Calculated properties

trigonal Al$_{4}$SeS$_{3}$ (space group P3m1), Vac$_{\mathrm{Se}}^{×}$, 32-atom host supercell, chemical potentials taken from the elemental phases by PET-MAD-S 1.6+D3(BJ) (machine-learned potential) -> defect formation energy 3.3 eV
Zn4S3Se (space group Amm2), neutral Zn vacancy (next to 2 S and 2 Se), 48-atom cell, from the pure elements by r2SCAN+D3(BJ) (remark: doubtful) -> defect formation energy 3.9 eV
rock salt MgS, Vac$_{\mathrm{S}}^{×}$, Mg-rich environment, 54 atoms per supercell by PBE -> defect formation energy 1.3 eV
antiperovskite Ca$_{3}$SnO, Vac$_{\mathrm{O}}^{×}$, 35-atom host supercell, chemical potentials taken from the elemental phases by MACE-MPA-0 (machine-learned potential) -> defect formation energy 6.9 eV
monoclinic Ge$_{2}$SiN$_{4}$ (space group Cc), Vac$_{\mathrm{Si}}^{×}$, 28-atom host supercell, chemical potentials taken from the elemental phases by r²SCAN -> defect formation energy 10.2 eV
monoclinic Si$_{2}$CO$_{6}$ (space group C2), Vac$_{\mathrm{O}}^{×}$ (site 3 of 3), 36-atom host supercell, chemical potentials taken from the elemental phases by PBEsol (remark: doubtful) -> defect formation energy 5.3 eV
Sn3GeO8 (space group Immm), neutral Sn vacancy (site 1 of 2), 24-atom cell, from the pure elements by LDA (remark: doubtful: it includes the strain energy of another functional's geometry) -> defect formation energy 13.0 eV
hexagonal RhCo (space group P$\bar{6}$m2), Rh$_{\mathrm{Co}}^{×}$, in-plane strain: +2% biaxial, plane: (0001), cell size: 36 atoms, μ_Co at the Co-rich limit by PBEsol -> defect formation energy -0.3 eV
monoclinic InGa$_{2}$As$_{3}$ (space group Cm), Vac$_{\mathrm{As}}^{×}$ (next to 2 Ga and 2 In), 30-atom host supercell, chemical potentials taken from the elemental phases by PET-OMat-S (machine-learned potential) -> defect formation energy 2.0 eV
TiMoS4 (space group P-6m2), neutral Mo vacancy, 24-atom cell, from the pure elements by PBE+D3(BJ) -> defect formation energy 6.9 eV
monoclinic Ba$_{2}$Pd$_{7}$Hg$_{3}$O$_{14}$ (space group C2/m), B$_{\mathrm{i}}^{×}$, 26-atom host supercell, chemical potentials taken from the elemental phases by PBEsol (remark: doubtful: it includes the strain energy of another functional's geometry) -> defect formation energy -1.6 eV
hexagonal α-Al$_{2}$S$_{3}$, Vac$_{\mathrm{S}}^{×}$ (site 2 of 3), Al-rich environment, 30 atoms per supercell by PBE+D3 (remark: doubtful: it includes the strain energy of another functional's geometry) -> defect formation energy 1.2 eV
4H-ZnS (space group P6$_{3}$mc), Vac$_{\mathrm{Zn}}^{×}$ (site 2 of 2), Zn-rich environment, 32 atoms per supercell by revPBE (remark: doubtful: it includes the strain energy of another functional's geometry) -> defect formation energy 3.9 eV
W4Se5S3 (space group Cm), neutral S vacancy (site 3 of 3), 24-atom cell, from the pure elements by PBE+D3(BJ) -> defect formation energy 3.7 eV
rhombohedral Si$_{3}$Ge$_{3}$N$_{8}$ (space group R3), Ge$_{\mathrm{Si}}^{×}$, 28-atom host supercell, chemical potentials taken from the elemental phases by PET-OMat-S (machine-learned potential) -> defect formation energy 2.3 eV
hexagonal InGa$_{3}$N$_{4}$ (space group P6$_{3}$mc), N$_{\mathrm{i}}^{×}$, 48-atom host supercell, chemical potentials taken from the elemental phases by PET-OMat-S (machine-learned potential) -> defect formation energy 3.3 eV
W2SeTe3 (space group P3m1), neutral W interstitial, 24-atom cell, from the pure elements by SCAN (remark: doubtful: it includes the strain energy of another functional's geometry) -> defect formation energy 4.2 eV
orthorhombic ZrRuO$_{4}$ (space group Cmmm), Vac$_{\mathrm{Zr}}^{×}$, 24-atom host supercell, chemical potentials taken from the elemental phases by PET-OMat-S (machine-learned potential) -> defect formation energy 9.8 eV
Sr2PbO4 (space group Pbam), neutral O vacancy (next to 1 Pb), 28-atom cell, from the pure elements by SevenNet-l3i5 (machine-learned potential) -> defect formation energy 3.1 eV
monoclinic W$_{2}$Mo$_{3}$S$_{3}$Se$_{7}$ (space group Cm), S$_{\mathrm{Mo}}^{×}$ (next to 6 Se), 30-atom host supercell, chemical potentials taken from the elemental phases by PET-OMat-S+D3(BJ) (machine-learned potential) -> defect formation energy 4.4 eV
tetragonal LaPd$_{2}$Ge$_{2}$ (space group I4/mmm), Vac$_{\mathrm{Pd}}^{×}$, 25-atom host supercell, chemical potentials taken from the elemental phases by PBE -> defect formation energy 1.4 eV
beta-Si$_{3}$N$_{4}$, Vac$_{\mathrm{N}}^{×}$ (site 1 of 2), N-rich environment, 28 atoms per supercell by LAK (remark: doubtful: it includes the strain energy of another functional's geometry) -> defect formation energy 6.6 eV
trigonal TaNbSSe$_{3}$ (space group P3m1), Vac$_{\mathrm{Se}}^{×}$ (site 1 of 6), 36-atom host supercell, chemical potentials taken from the elemental phases by PBE+D3(BJ) -> defect formation energy 2.5 eV
hexagonal MoSeTe (space group P$\bar{6}$m2), Se$_{\mathrm{Te}}^{×}$, 24-atom host supercell, chemical potentials taken from the elemental phases by LDA -> defect formation energy -0.8 eV